DFT results

## trigonal SrBi2O6 (P-31m), gap: HSE06, wavelength: 589, thickness: 500
r2SCAN with spin-orbit coupling, by independent particles and with the shift to HSE06's gap, at 589 nm results
refractive index at 589 nm, if that lies below the direct gap with spin-orbit coupling: 2.10
birefringence at 589 nm, if that lies below the direct gap with spin-orbit coupling: 0.085

## rhombohedral Ca2Pt3O8 (R-3m), gap: HSE06, wavelength: 589, thickness: 500
r2SCAN with spin-orbit coupling, by independent particles and with the shift to HSE06's gap, at 589 nm results
refractive index at 589 nm, if that lies below the direct gap with spin-orbit coupling: 2.28
birefringence at 589 nm, if that lies below the direct gap with spin-orbit coupling: 0.237